We ran r2SCAN+rVV10 on Fm-3m NaCl(110) on R3c BiAlO3(11-20) and found that its shortest interatomic distance across the interface is 2.47 Å.
We ran r2SCAN+rVV10 on orthorhombic Cu3AsS4(010) with a cubic Ag(110) overlayer (remark: this method failed a lab check: work of separation) and found that its ideal work of separation is 1.17 J m-2.
When monoclinic Ga2O3(100) with a cubic NiAl(110) overlayer is calculated with r2SCAN+rVV10, the shortest interatomic distance across the interface is 1.94 Å and the interface dipole barrier is 0.859 eV.
When the cubic PbSe(100)/orthorhombic InI(010) heterointerface is calculated with r2SCAN+rVV10 with HSE06 band edges, the band offset VBM(PbSe) − VBM(InI) is 0.113 eV and the band offset CBM(PbSe) − CBM(InI) is -0.992 eV.